Computed values

With r2SCAN+rVV10 shifted to the HSE06 gap, we obtain for triclinic C$_{20}$H$_{22}$CuO$_4$ (No. 2) a photon energy at which the direct absorption coefficient reaches 1 μm⁻¹ of 3.43 eV, a calculated blueshift of the absorption onset from the bandgap of 0.46 eV, a photon energy at which the direct absorption coefficient reaches 10 μm⁻¹ of 3.52 eV, a 589 nm absorption coefficient due to k-conserving transitions of 0.00 per μm and a limiting efficiency of a 0.5-micrometre-thick solar cell based on the direct absorption spectrum of 1.5 %.

With DFT (r2SCAN), we obtain for tetragonal BaAu$_2$GaSn (No. 129) a number of 5p electrons per barium atom in filled states of 6.0, a band center ε_5p − E$_F$ of occupied Ba states of -13.53 eV, a number of 5d electrons per gold atom in filled states of 9.6, a band center ε_5d − E$_F$ of occupied Au states of -4.82 eV, a number of 4s electrons per gallium atom in filled states of 1.5 and a band center ε_4s − E$_F$ of occupied Ga states of -6.03 eV.